| formula | symmetry | case | functional | result |
|---|---|---|---|---|
| Zr2Cu2GaAl | P-6m2, No. 187 | at the lattice parameters of Zr2Pt2GaAl | DFT-PBEsol | electronic DOS in a window of about ±0.2 eV centered on the Fermi energy 0.708 states/eV per atom; orientationally averaged unscreened plasma frequency 4.803 eV; Drude ħω_p (ab-plane component) 2.650 eV; c-axis Drude plasma frequency 7.428 eV; directionally averaged resistivity–mean free path product 10.09 10⁻¹⁶ Ω m²; bulk resistivity × MFP, basal plane 30.52 10⁻¹⁶ Ω m² |
| ε-Cu3Sn | Pmmn, No. 59 | +0.8% (001) biaxial strain | DFT-PBEsol | electronic DOS in a window of about ±0.2 eV centered on the Fermi energy 0.267 states/eV per atom; E(ε) − E(0) 0.771 meV atom⁻¹; avg. in-plane stress (+ = tension) 1.236 GPa |
| HfTiC | Pmn21 | - | r2SCAN+SOC | electronic DOS in a window of about ±0.2 eV centered on the Fermi energy 0.568 states/eV per atom |
| InCu | P6_3/mmc, No. 194 | - | WC | electronic DOS in a window of about ±0.2 eV centered on the Fermi energy 0.443 states/eV per atom; ⟨vF⟩ 10.26 10⁵ m/s |
| SrCa2Cd | P4mm, No. 99 | - | BLYP | electronic DOS in a window of about ±0.2 eV centered on the Fermi energy 0.923 states/eV per atom; orientationally averaged unscreened plasma frequency 3.473 eV; Drude ħω_p (ab-plane component) 3.488 eV; c-axis Drude plasma frequency 3.442 eV; directionally averaged resistivity–mean free path product 19.53 10⁻¹⁶ Ω m²; bulk resistivity × MFP, basal plane 20.06 10⁻¹⁶ Ω m² |
| Y4Au3Cd | P4/mmm, No. 123 | - | DFT (LDA) | electronic DOS in a window of about ±0.2 eV centered on the Fermi energy 0.697 states/eV per atom |
| Pd3In2 | P-3m1, No. 164 | - | r2SCAN+SOC | electronic DOS in a window of about ±0.2 eV centered on the Fermi energy 0.448 states/eV per atom |
| vanadium diantimonide | I4/mcm, No. 140 | at the lattice parameters of FeSb2 | LDA (VWN) | electronic DOS in a window of about ±0.2 eV centered on the Fermi energy 0.931 states/eV per atom |